Within r²SCAN+rVV10, the (01-12) surface of delafossite YCuO2 [R-3m] is found to have an ionization potential (IP) of 4.61 eV.

The (100) surface of Ba2Bi2O5 [P21/m] was studied in r2SCAN, where its ionization potential (IP) equals 5.08 eV.

The (010) surface of stibioclaudetite (SbAsO3) [P21/c] was studied in r²SCAN+rVV10, where its ionization potential (IP) equals 6.06 eV.

Within r²SCAN+U+rVV10, the (001) surface of MnCrSeO6 [P21212] is found to have an ionization potential (IP) of 7.51 eV.

a (102)-oriented Ga4GeAs2S surface [#121] was studied in r²SCAN+rVV10, where its ionization potential (IP) equals 5.26 eV.

Within r2SCAN, the (20-1) facet of moganite (silica) is found to have an ionization potential (IP) of 8.44 eV. Measurements on SiO2 (amorphous) find an ionisation energy of 9.4 eV.

Within r²SCAN+rVV10, the (0001) facet of aluminum arsenite (AlAsO3) [#148] is found to have an ionization potential (IP) of 6.05 eV.

a (102)-oriented Zn3BeTe4 surface [#121] was studied in r²SCAN+rVV10, where its ionization potential (IP) equals 5.45 eV.

a (100)-oriented Ga26VN27 surface [#225] was studied in r2SCAN, where its ionization potential (IP) equals 4.00 eV.

Within r²SCAN+rVV10, a (100)-oriented Cd2ZnTe2Se surface [#36] is found to have an ionization potential (IP) of 5.68 eV.

The (0001) facet of aluminum monotelluride (AlTe) [#164] was studied in r²SCAN+rVV10, where its ionization potential (IP) equals 5.15 eV.

The (11-20) surface of GaAl4Sb5 [R3m] was studied in r²SCAN+rVV10, where its ionization potential (IP) equals 5.01 eV.